First-principles data

DFT-r2SCAN predicts that orthorhombic Al₂Cr (Pnma, No. 62) has a zz component of the Cr electric-field-gradient tensor in its principal axis system of 1.07 ×10²¹ V/m², a η of the EFG at Cr of 0.18, a modulus of the chromium nuclear quadrupole coupling e²Qq/h of 3.87 MHz and a frequency of the uppermost Cr NQR line of 1.94 MHz.
DFT-HSE06 predicts that rhombohedral AuSbSe₂ (R3̄m, No. 166) has a calculated direct band gap of 1.84 eV, a calculated electronic band gap E_g with SOC included of 0.77 eV and a calculated minimum direct band gap with spin-orbit coupling of 1.81 eV.
r2SCAN+rVV10 predicts that NbV3Te8 (Cm) has a D(E_F) with spin-orbit interaction of 0.33 per eV per atom.
r2SCAN+rVV10 predicts that monoclinic C₁₀H₆CdN₁₀O₆ (C2/c, No. 15) has a rate of change of the band gap with pressure of -30.5 meV/GPa, a calculated bandgap volume deformation potential α_V of 0.57 eV, a calculated derivative of the smallest direct gap with respect to ln V of 0.57 eV and a hydrostatic bulk modulus of 18.7 GPa.
r2SCAN+rVV10 predicts that monoclinic Ba₂S₆ThTi (C2/m, No. 12) has a formation energy from the elements of -2.1 eV per atom.
r2SCAN + SOC predicts that tetragonal CCaCr (P4/nmm, No. 129) has a Cr orbital moment for magnetization along the c axis of -0.007 μB and an orbital moment of Cr for a-axis magnetisation of -0.011 μB.
DFT-r2SCAN predicts that monoclinic BaGaLaO₄ (P2₁/m, No. 11) has an effective mass of electrons of 0.78 m_e.
r2SCAN+rVV10 predicts that monoclinic C₁₆H₁₂Cl₄N₂ (P2₁/c, No. 14) has a mean atoms-in-molecules (AIM) basin volume for C of 9.7 Å3, a mean atoms-in-molecules (AIM) basin volume for H of 6.5 Å3, a mean atoms-in-molecules (AIM) basin volume for N of 14.8 Å3 and a mean atoms-in-molecules (AIM) basin volume for Cl of 30.1 Å3.
DFT-r2SCAN predicts that Ca2Ni2Si (Immm) has an unscreened plasma energy of the conduction electrons of 4.64 eV, a lowest of the three principal unscreened plasma energies of 1.49 eV, a lowest bulk plasmon energy of 12.69 eV, a negative of the ratio of the real to the imaginary part of the permittivity at 633 nm of 0.22, an absorptance averaged over the solar spectrum in the opaque limit of 41 % and a T_vis of a 10 nm film of 34 %.
DFT-r2SCAN gives tetragonal Al₄Ba₂MgZn₃ (P4̄m2, No. 115) a number of electrons in occupied 5p states per Ba atom of 6.0, a barium 5p band centre (filled states only, Fermi level at zero) of -13.25 eV, a number of electrons in occupied 3d states per Zn atom of 10, a zinc 3d band centre (filled states only, Fermi level at zero) of -7.21 eV, a number of electrons in occupied 3p states per Al atom of 3.0 and an aluminum 3p band centre (filled states only, Fermi level at zero) of -1.94 eV.
r2SCAN + SOC gives tetragonal BaNa₂S₄Sn (I4̄2m, No. 121) a spin splitting ΔE_VB of 0.00 meV and a spin-splitting energy ΔE (CB) of 0.00 meV.
r2SCAN+rVV10 shifted to the HSE06 gap gives monoclinic C₇H₁₃N₃O₃ (P2₁, No. 4) a photon energy hν at the 1 per micron onset of direct absorption of 6.55 eV, a calculated absorption onset relative to the band gap of 0.23 eV, a photon energy hν at the 10 per micron onset of direct absorption of 6.69 eV, a direct-transition absorption coefficient α(589 nm) of 0.00 per μm and a η_max of an ideal 0.5 μm thick solar cell (direct transitions only) of 0.0 %.
r2SCAN+rVV10 gives BaAu2AsSe4 (I222) a mean atoms-in-molecules (AIM) basin volume for Ba of 28.5 Å3, a mean atoms-in-molecules (AIM) basin volume for Au of 26.8 Å3, a mean atoms-in-molecules (AIM) basin volume for As of 19.0 Å3 and a mean atoms-in-molecules (AIM) basin volume for Se of 29.9 Å3.
DFT-HSE06 predicts that monoclinic NaP₂S₆Sb (P2₁, No. 4) has a calculated direct band gap of 3.10 eV, a calculated electronic band gap E_g with SOC included of 2.91 eV and a calculated minimum direct band gap with spin-orbit coupling of 3.00 eV.
r2SCAN+U predicts that CuZnNiF6 (P42nm) has a Cu atomic magnetic moment μ(Cu) of -0.82 μB and a Ni atomic magnetic moment μ(Ni) of 1.74 μB.
DFT-r2SCAN gives orthorhombic Al₂CuLa (Cmcm, No. 63) a N(E_F) of 0.62 per eV per atom.
DFT-r2SCAN predicts that orthorhombic GdN₅Si₃ (P2₁2₁2₁, No. 19) has a minimum silicon–nitrogen bond distance d_min of 1.67 Å and a minimum gadolinium–nitrogen bond distance d_min of 2.33 Å.
DFT-r2SCAN predicts that orthorhombic Ni₆YZn₆ (Immm, No. 71) has an elastic stiffness C44 of 36.3 GPa, an elastic stiffness C55 of 56.5 GPa and an elastic stiffness C66 of 41.4 GPa.
r2SCAN+U predicts that orthorhombic MoO₄W (Cmmm, No. 65) has an effective density of states in the valence band at 300 K of 5.2e+19 cm⁻³, a valence-band separation E_v1 − E_v2 within the VBM spin channel of 1.54 eV and a separation of the valence-band edges of the two spin channels of 2.27 eV.
DFT-r2SCAN predicts that TiPtCuAu (I-4m2) has an unscreened plasma energy of the conduction electrons of 2.17 eV, a lowest of the three principal unscreened plasma energies of 1.48 eV, a lowest bulk plasmon energy of 21.97 eV, an absorptance averaged over the solar spectrum in the opaque limit of 45 %, a T_vis of a 10 nm film of 16 % and a hyperbolic spectral bandwidth Δ(ħω) of 0.00 eV.
r2SCAN+U predicts that monoclinic Cs₇Cu₆F₁₉ (P2₁/c, No. 14) has a formation energy from the elements of -2.4 eV per atom.
DFT-r2SCAN gives tetragonal Al₃MgY₂Zn₄ (P4̄m2, No. 115) an interband ε_2 at 3 eV of 17 and an interband ε_2 at 5 eV of 6.5.
DFT-r2SCAN predicts that hexagonal InLaSr (P6₃/mmc, No. 194) has a modulus of the lanthanum nuclear quadrupole coupling e²Qq/h of 19.2 MHz, a frequency of the uppermost La NQR line of 4.11 MHz, a zz component of the In electric-field-gradient tensor in its principal axis system of 1.94 ×10²¹ V/m², a η of the EFG at In of 0.00, a modulus of the indium nuclear quadrupole coupling e²Qq/h of 36.3 MHz and a frequency of the uppermost In NQR line of 6.04 MHz.
DFT-r2SCAN predicts that triclinic AuCuSn₃ (P1̄, No. 2) has a mean atoms-in-molecules (AIM) basin volume for Cu of 14.9 Å3, a mean atoms-in-molecules (AIM) basin volume for Au of 24.2 Å3 and a mean atoms-in-molecules (AIM) basin volume for Sn of 23.1 Å3.